Computed values

GFN1-xTB (tight binding) gives InGa2N3 in Cm (+1% biaxial strain in the (100) plane) a cell volume per atom of 14.4 Å³/atom.

PBE gives TaWC2 in R-3m a cell volume per atom of 10.9 Å³/atom.